Computed values

Within binary-encounter-Bethe (BEB) theory on Hartree-Fock orbitals with an ωB97M-V threshold, gaseous VH (name: vanadium monohydride) (remark: not checked against measurements; Hartree-Fock's electronic state may differ from DFT's) is found to have a Maxwell-averaged electron ionisation rate coefficient ⟨σv⟩ at T_e = 2 eV of 8.7e-16 m³/s, a Maxwell-averaged electron ionisation rate coefficient ⟨σv⟩ at T_e = 3 eV of 4.1e-15 m³/s, a Maxwell-averaged electron ionisation rate coefficient ⟨σv⟩ at T_e = 5 eV of 1.6e-14 m³/s and a Maxwell-averaged electron ionisation rate coefficient ⟨σv⟩ at T_e = 10 eV of 5.6e-14 m³/s.

Within binary-encounter-Bethe (BEB) theory on Hartree-Fock orbitals with an ωB97M-V threshold, gaseous RhCp(CO)(N2) (name: carbonyl(cyclopentadienyl)(dinitrogen)rhodium) (remark: not checked against measurements; Hartree-Fock's electronic state may differ from DFT's) is found to have a Maxwell-averaged electron ionisation rate coefficient ⟨σv⟩ at T_e = 2 eV of 9.7e-16 m³/s, a Maxwell-averaged electron ionisation rate coefficient ⟨σv⟩ at T_e = 3 eV of 5.6e-15 m³/s, a Maxwell-averaged electron ionisation rate coefficient ⟨σv⟩ at T_e = 5 eV of 2.9e-14 m³/s and a Maxwell-averaged electron ionisation rate coefficient ⟨σv⟩ at T_e = 10 eV of 1.4e-13 m³/s.

Within binary-encounter-Bethe (BEB) theory on Hartree-Fock orbitals with an ωB97M-V threshold, gaseous Zr(OMe)4(CO) (name: carbonyltetramethoxozirconium) (remark: not checked against measurements; Hartree-Fock's electronic state may differ from DFT's) is found to have a Maxwell-averaged electron ionisation rate coefficient ⟨σv⟩ at T_e = 2 eV of 4.7e-16 m³/s, a Maxwell-averaged electron ionisation rate coefficient ⟨σv⟩ at T_e = 3 eV of 3.8e-15 m³/s, a Maxwell-averaged electron ionisation rate coefficient ⟨σv⟩ at T_e = 5 eV of 2.6e-14 m³/s and a Maxwell-averaged electron ionisation rate coefficient ⟨σv⟩ at T_e = 10 eV of 1.5e-13 m³/s.

gaseous WOCl3 (name: trichlorooxotungsten) was studied in binary-encounter-Bethe (BEB) theory on Hartree-Fock orbitals with an ωB97M-V threshold (remark: not checked against measurements; Hartree-Fock's electronic state may differ from DFT's), where its Maxwell-averaged electron ionisation rate coefficient ⟨σv⟩ at T_e = 2 eV equals 2.1e-16 m³/s, its Maxwell-averaged electron ionisation rate coefficient ⟨σv⟩ at T_e = 3 eV equals 1.9e-15 m³/s, its Maxwell-averaged electron ionisation rate coefficient ⟨σv⟩ at T_e = 5 eV equals 1.4e-14 m³/s and its Maxwell-averaged electron ionisation rate coefficient ⟨σv⟩ at T_e = 10 eV equals 8.4e-14 m³/s.

Within binary-encounter-Bethe (BEB) theory on Hartree-Fock orbitals with an ωB97M-V threshold, gaseous Si(NMe2)3(NEtMe) (name: tris(dimethylamino)(ethylmethylamino)silane) (remark: not checked against measurements) is found to have a Maxwell-averaged electron ionisation rate coefficient ⟨σv⟩ at T_e = 2 eV of 1e-15 m³/s, a Maxwell-averaged electron ionisation rate coefficient ⟨σv⟩ at T_e = 3 eV of 7e-15 m³/s, a Maxwell-averaged electron ionisation rate coefficient ⟨σv⟩ at T_e = 5 eV of 4.4e-14 m³/s and a Maxwell-averaged electron ionisation rate coefficient ⟨σv⟩ at T_e = 10 eV of 2.3e-13 m³/s.

gaseous GeI (name: iodogermylidyne radical) was studied in binary-encounter-Bethe (BEB) theory on Hartree-Fock orbitals with an ωB97M-V threshold (remark: not checked against measurements), where its Maxwell-averaged electron ionisation rate coefficient ⟨σv⟩ at T_e = 2 eV equals 1e-15 m³/s, its Maxwell-averaged electron ionisation rate coefficient ⟨σv⟩ at T_e = 3 eV equals 5.6e-15 m³/s, its Maxwell-averaged electron ionisation rate coefficient ⟨σv⟩ at T_e = 5 eV equals 2.6e-14 m³/s and its Maxwell-averaged electron ionisation rate coefficient ⟨σv⟩ at T_e = 10 eV equals 9.9e-14 m³/s.

gaseous Bi(SH)2 (name: bis(sulfanyl)bismuth) was studied in binary-encounter-Bethe (BEB) theory on Hartree-Fock orbitals with an ωB97M-V threshold (remark: not checked against measurements), where its Maxwell-averaged electron ionisation rate coefficient ⟨σv⟩ at T_e = 2 eV equals 8.7e-16 m³/s, its Maxwell-averaged electron ionisation rate coefficient ⟨σv⟩ at T_e = 3 eV equals 5.4e-15 m³/s, its Maxwell-averaged electron ionisation rate coefficient ⟨σv⟩ at T_e = 5 eV equals 2.8e-14 m³/s and its Maxwell-averaged electron ionisation rate coefficient ⟨σv⟩ at T_e = 10 eV equals 1.2e-13 m³/s.

gaseous ZnEt(OSiH3) (name: ethyl(siloxo)zinc) was studied in binary-encounter-Bethe (BEB) theory on Hartree-Fock orbitals with an ωB97M-V threshold (remark: not checked against measurements), where its Maxwell-averaged electron ionisation rate coefficient ⟨σv⟩ at T_e = 2 eV equals 2.3e-16 m³/s, its Maxwell-averaged electron ionisation rate coefficient ⟨σv⟩ at T_e = 3 eV equals 2.1e-15 m³/s, its Maxwell-averaged electron ionisation rate coefficient ⟨σv⟩ at T_e = 5 eV equals 1.5e-14 m³/s and its Maxwell-averaged electron ionisation rate coefficient ⟨σv⟩ at T_e = 10 eV equals 8.5e-14 m³/s.

gaseous Zr(NEt2)2 (name: bis(diethylamido)zirconium) was studied in binary-encounter-Bethe (BEB) theory on Hartree-Fock orbitals with an ωB97M-V threshold (remark: not checked against measurements; its ionization threshold is unsure; Hartree-Fock's electronic state may differ from DFT's; a ground state's spin is unsure; spin-contaminated), where its Maxwell-averaged electron ionisation rate coefficient ⟨σv⟩ at T_e = 2 eV equals 3.1e-15 m³/s, its Maxwell-averaged electron ionisation rate coefficient ⟨σv⟩ at T_e = 3 eV equals 1.3e-14 m³/s, its Maxwell-averaged electron ionisation rate coefficient ⟨σv⟩ at T_e = 5 eV equals 5.7e-14 m³/s and its Maxwell-averaged electron ionisation rate coefficient ⟨σv⟩ at T_e = 10 eV equals 2.4e-13 m³/s.

Within binary-encounter-Bethe (BEB) theory on Hartree-Fock orbitals with an ωB97M-V threshold, gaseous SiH2MeCl (name: chloro(methyl)silane) (remark: not checked against measurements) is found to have a Maxwell-averaged electron ionisation rate coefficient ⟨σv⟩ at T_e = 2 eV of 1.4e-16 m³/s, a Maxwell-averaged electron ionisation rate coefficient ⟨σv⟩ at T_e = 3 eV of 1.5e-15 m³/s, a Maxwell-averaged electron ionisation rate coefficient ⟨σv⟩ at T_e = 5 eV of 1.1e-14 m³/s and a Maxwell-averaged electron ionisation rate coefficient ⟨σv⟩ at T_e = 10 eV of 6.6e-14 m³/s.

Within binary-encounter-Bethe (BEB) theory on Hartree-Fock orbitals with an ωB97M-V threshold, gaseous SnH3Cl (name: chlorotrihydridotin) (remark: not checked against measurements) is found to have a Maxwell-averaged electron ionisation rate coefficient ⟨σv⟩ at T_e = 2 eV of 1.9e-16 m³/s, a Maxwell-averaged electron ionisation rate coefficient ⟨σv⟩ at T_e = 3 eV of 1.8e-15 m³/s, a Maxwell-averaged electron ionisation rate coefficient ⟨σv⟩ at T_e = 5 eV of 1.3e-14 m³/s and a Maxwell-averaged electron ionisation rate coefficient ⟨σv⟩ at T_e = 10 eV of 6.5e-14 m³/s.

gaseous SnMe2I (name: iododimethyltin) was studied in binary-encounter-Bethe (BEB) theory on Hartree-Fock orbitals with an ωB97M-V threshold (remark: not checked against measurements), where its Maxwell-averaged electron ionisation rate coefficient ⟨σv⟩ at T_e = 2 eV equals 9.5e-16 m³/s, its Maxwell-averaged electron ionisation rate coefficient ⟨σv⟩ at T_e = 3 eV equals 5.9e-15 m³/s, its Maxwell-averaged electron ionisation rate coefficient ⟨σv⟩ at T_e = 5 eV equals 3.1e-14 m³/s and its Maxwell-averaged electron ionisation rate coefficient ⟨σv⟩ at T_e = 10 eV equals 1.3e-13 m³/s.

gaseous SiMe(OMe)3 (name: trimethoxy(methyl)silane) was studied in binary-encounter-Bethe (BEB) theory on Hartree-Fock orbitals with an ωB97M-V threshold (remark: not checked against measurements), where its Maxwell-averaged electron ionisation rate coefficient ⟨σv⟩ at T_e = 2 eV equals 1.9e-16 m³/s, its Maxwell-averaged electron ionisation rate coefficient ⟨σv⟩ at T_e = 3 eV equals 2e-15 m³/s, its Maxwell-averaged electron ionisation rate coefficient ⟨σv⟩ at T_e = 5 eV equals 1.6e-14 m³/s and its Maxwell-averaged electron ionisation rate coefficient ⟨σv⟩ at T_e = 10 eV equals 1e-13 m³/s.

gaseous Bi(OtBu) (name: (tert-butoxo)bismuth) was studied in binary-encounter-Bethe (BEB) theory on Hartree-Fock orbitals with an ωB97M-V threshold (remark: not checked against measurements), where its Maxwell-averaged electron ionisation rate coefficient ⟨σv⟩ at T_e = 2 eV equals 9.2e-16 m³/s, its Maxwell-averaged electron ionisation rate coefficient ⟨σv⟩ at T_e = 3 eV equals 5.3e-15 m³/s, its Maxwell-averaged electron ionisation rate coefficient ⟨σv⟩ at T_e = 5 eV equals 2.7e-14 m³/s and its Maxwell-averaged electron ionisation rate coefficient ⟨σv⟩ at T_e = 10 eV equals 1.2e-13 m³/s.

Within binary-encounter-Bethe (BEB) theory on Hartree-Fock orbitals with an ωB97M-V threshold, gaseous InH(OiPr) (name: hydrido(isopropoxo)indium) (remark: not checked against measurements) is found to have a Maxwell-averaged electron ionisation rate coefficient ⟨σv⟩ at T_e = 2 eV of 4.8e-16 m³/s, a Maxwell-averaged electron ionisation rate coefficient ⟨σv⟩ at T_e = 3 eV of 3.1e-15 m³/s, a Maxwell-averaged electron ionisation rate coefficient ⟨σv⟩ at T_e = 5 eV of 1.8e-14 m³/s and a Maxwell-averaged electron ionisation rate coefficient ⟨σv⟩ at T_e = 10 eV of 9.3e-14 m³/s.

Within binary-encounter-Bethe (BEB) theory on Hartree-Fock orbitals with an ωB97M-V threshold, gaseous Ru(NMe2) (name: (dimethylamido)ruthenium) (remark: not checked against measurements; its ionization threshold is unsure; Hartree-Fock's electronic state may differ from DFT's) is found to have a Maxwell-averaged electron ionisation rate coefficient ⟨σv⟩ at T_e = 2 eV of 1.1e-15 m³/s, a Maxwell-averaged electron ionisation rate coefficient ⟨σv⟩ at T_e = 3 eV of 5.9e-15 m³/s, a Maxwell-averaged electron ionisation rate coefficient ⟨σv⟩ at T_e = 5 eV of 2.8e-14 m³/s and a Maxwell-averaged electron ionisation rate coefficient ⟨σv⟩ at T_e = 10 eV of 1.2e-13 m³/s.

Within binary-encounter-Bethe (BEB) theory on Hartree-Fock orbitals with an ωB97M-V threshold, gaseous Zn(EtCp) (name: (ethylcyclopentadienyl)zinc) (remark: not checked against measurements) is found to have a Maxwell-averaged electron ionisation rate coefficient ⟨σv⟩ at T_e = 2 eV of 1.1e-15 m³/s, a Maxwell-averaged electron ionisation rate coefficient ⟨σv⟩ at T_e = 3 eV of 6.4e-15 m³/s, a Maxwell-averaged electron ionisation rate coefficient ⟨σv⟩ at T_e = 5 eV of 3.2e-14 m³/s and a Maxwell-averaged electron ionisation rate coefficient ⟨σv⟩ at T_e = 10 eV of 1.4e-13 m³/s.

Within binary-encounter-Bethe (BEB) theory on Hartree-Fock orbitals with an ωB97M-V threshold, gaseous SnF(OH) (name: fluoro(hydroxo)tin) (remark: not checked against measurements) is found to have a Maxwell-averaged electron ionisation rate coefficient ⟨σv⟩ at T_e = 2 eV of 1.1e-16 m³/s, a Maxwell-averaged electron ionisation rate coefficient ⟨σv⟩ at T_e = 3 eV of 9.7e-16 m³/s, a Maxwell-averaged electron ionisation rate coefficient ⟨σv⟩ at T_e = 5 eV of 6.8e-15 m³/s and a Maxwell-averaged electron ionisation rate coefficient ⟨σv⟩ at T_e = 10 eV of 3.8e-14 m³/s.

Within binary-encounter-Bethe (BEB) theory on Hartree-Fock orbitals with an ωB97M-V threshold, gaseous GeH(OMe)2 (name: hydridodimethoxogermanium) (remark: not checked against measurements) is found to have a Maxwell-averaged electron ionisation rate coefficient ⟨σv⟩ at T_e = 2 eV of 3e-16 m³/s, a Maxwell-averaged electron ionisation rate coefficient ⟨σv⟩ at T_e = 3 eV of 2.2e-15 m³/s, a Maxwell-averaged electron ionisation rate coefficient ⟨σv⟩ at T_e = 5 eV of 1.4e-14 m³/s and a Maxwell-averaged electron ionisation rate coefficient ⟨σv⟩ at T_e = 10 eV of 7.5e-14 m³/s.

Within binary-encounter-Bethe (BEB) theory on Hartree-Fock orbitals with an ωB97M-V threshold, gaseous CHClI (name: chloroiodomethyl radical) (remark: not checked against measurements) is found to have a Maxwell-averaged electron ionisation rate coefficient ⟨σv⟩ at T_e = 2 eV of 4.8e-16 m³/s, a Maxwell-averaged electron ionisation rate coefficient ⟨σv⟩ at T_e = 3 eV of 3.3e-15 m³/s, a Maxwell-averaged electron ionisation rate coefficient ⟨σv⟩ at T_e = 5 eV of 1.8e-14 m³/s and a Maxwell-averaged electron ionisation rate coefficient ⟨σv⟩ at T_e = 10 eV of 8.4e-14 m³/s.

gaseous GaF3(NHMe2) (name: (dimethylamine)trifluorogallium) was studied in binary-encounter-Bethe (BEB) theory on Hartree-Fock orbitals with an ωB97M-V threshold (remark: not checked against measurements), where its Maxwell-averaged electron ionisation rate coefficient ⟨σv⟩ at T_e = 2 eV equals 4.5e-17 m³/s, its Maxwell-averaged electron ionisation rate coefficient ⟨σv⟩ at T_e = 3 eV equals 6.5e-16 m³/s, its Maxwell-averaged electron ionisation rate coefficient ⟨σv⟩ at T_e = 5 eV equals 6.9e-15 m³/s and its Maxwell-averaged electron ionisation rate coefficient ⟨σv⟩ at T_e = 10 eV equals 5.3e-14 m³/s.

Within binary-encounter-Bethe (BEB) theory on Hartree-Fock orbitals with an ωB97M-V threshold, gaseous MoCpH(CO) (name: carbonyl(cyclopentadienyl)hydridomolybdenum) (remark: not checked against measurements; Hartree-Fock's electronic state may differ from DFT's) is found to have a Maxwell-averaged electron ionisation rate coefficient ⟨σv⟩ at T_e = 2 eV of 1.4e-15 m³/s, a Maxwell-averaged electron ionisation rate coefficient ⟨σv⟩ at T_e = 3 eV of 7.4e-15 m³/s, a Maxwell-averaged electron ionisation rate coefficient ⟨σv⟩ at T_e = 5 eV of 3.6e-14 m³/s and a Maxwell-averaged electron ionisation rate coefficient ⟨σv⟩ at T_e = 10 eV of 1.5e-13 m³/s.

Within binary-encounter-Bethe (BEB) theory on Hartree-Fock orbitals with an ωB97M-V threshold, gaseous ZrEt4 (name: tetraethylzirconium) (remark: not checked against measurements; Hartree-Fock's electronic state may differ from DFT's) is found to have a Maxwell-averaged electron ionisation rate coefficient ⟨σv⟩ at T_e = 2 eV of 1.1e-15 m³/s, a Maxwell-averaged electron ionisation rate coefficient ⟨σv⟩ at T_e = 3 eV of 7.4e-15 m³/s, a Maxwell-averaged electron ionisation rate coefficient ⟨σv⟩ at T_e = 5 eV of 4.3e-14 m³/s and a Maxwell-averaged electron ionisation rate coefficient ⟨σv⟩ at T_e = 10 eV of 2.1e-13 m³/s.

gaseous CoI(CO)2 (name: dicarbonyliodocobalt) was studied in binary-encounter-Bethe (BEB) theory on Hartree-Fock orbitals with an ωB97M-V threshold (remark: not checked against measurements; its ionization threshold is unsure; Hartree-Fock's electronic state may differ from DFT's), where its Maxwell-averaged electron ionisation rate coefficient ⟨σv⟩ at T_e = 2 eV equals 6.6e-16 m³/s, its Maxwell-averaged electron ionisation rate coefficient ⟨σv⟩ at T_e = 3 eV equals 4.3e-15 m³/s, its Maxwell-averaged electron ionisation rate coefficient ⟨σv⟩ at T_e = 5 eV equals 2.2e-14 m³/s and its Maxwell-averaged electron ionisation rate coefficient ⟨σv⟩ at T_e = 10 eV equals 9.9e-14 m³/s.